La4Y2Sb3P in Amm2 | r²SCAN | theoretical density: 6.193 g/cm3 | average nearest-neighbor distance: 3.116 angstrom | unit cell dimension a: 4.351 angstrom | unit cell dimension b: 11.72 angstrom | unit-cell parameter c: 11.88 angstrom | mean Sb–neighbor distance (9 nearest neighbors): 3.337 angstrom
monoclinic In6P5As in Pm, #6, Se(As) center, 1 of 4 replaced | r²SCAN | unit cell dimension a: 7.294 angstrom | unit cell dimension b: 4.206 angstrom | unit-cell parameter c: 10.33 angstrom | doped-site bond distance d_avg, averaged over the 4 nearest neighbours: 2.729 angstrom | relative change in volume per atom: 0.881 %
YZn2Ga, (10-10) film, about 7 Å thick (on the ordered crystal's own axes) | GGA-PBEsol | unit cell dimension a: 4.287 angstrom | unit cell dimension b: 9.056 angstrom | average nearest-neighbor distance: 2.677 angstrom | thickness t measured between outermost atomic centres: 6.159 angstrom
orthorhombic La2OSe2 in Cmc21, #36 | DFT-LDA (remark: doubtful) | reciprocal of the direction-averaged inverse hole effective mass: 0.877 m₀
monoclinic FeCo6Ni2 in C2/m, #12 | GGA-PBEsol | net magnetization: 1.49 μB per atom
monoclinic Au4Ag7Sb in C2/m, #12 | r²SCAN | average DOS within approximately ±0.4 eV of the Fermi level: 0.247 states/eV per atom
(10-10)-oriented hexagonal Mg2Tl surface in P-62m, #189, d_slab = 14.1 Å | HSEsol (remark: doubtful) | work function φ: 3.91 eV
triclinic WSe6ICl6 in P-1, #2 | r²SCAN+D3(BJ)-ATM+SOC | average DOS within approximately ±0.4 eV of the Fermi level: 0.443 states/eV per atom
(11-20)-oriented rhombohedral Ti2Ru4PtAl3 surface in R3m, #160, d_slab = 6.4 Å | vdW-DF2 (remark: doubtful: it includes the strain energy of another functional's geometry) | γ_surf: 1.80 J/m²
(11-20)-oriented trigonal NaLiZnTe2 surface in P3m1, #156, d_slab = 13.3 Å | GGA-PBEsol | γ_surf: 0.29 J/m²
tetragonal TiCo2Al5 in I4/mmm, #139, Ni(Co) center, 1 of 8 replaced | r²SCAN | substitutional energy: -0.35 eV
(11-20)-oriented hexagonal KCuSe surface in P63/mmc, #194, d_slab = 6.2 Å | HSE | average nearest-neighbor distance: 2.594 angstrom | extent of the slab's atomic coordinates along the surface normal: 4.509 angstrom | shortest nearest-neighbor distance: 2.272 angstrom
PbTe, (11-20)-oriented slab, thickness of about 11 Å, with substitution of the outermost Pb by Ge | DFT-LDA | work function φ: 4.79 eV
Rb2Cu2HfTe4 in C2/m, (110) surface, 11.9 Å film | r²SCAN | ionization potential: 4.26 eV
tetragonal MnSe in I-4m2, #119, Al(Mn) center, 1 of 16 replaced | r²SCAN (remark: doubtful: the moment doesn't fit the electron count, so bands are partly filled on this k-mesh) | net magnetic moment of the simulation cell (spin only): 4.426 μB | largest local spin magnetic moment μ_spin: 4.369 μB
ordered Mg0.5Hg0.5S, (010)-oriented slab, slab thickness of about 9 Å, indexed in the ordered cell, Hg atoms nearest the surface replaced with Cd | GGA-PBEsol | ionization potential: 5.99 eV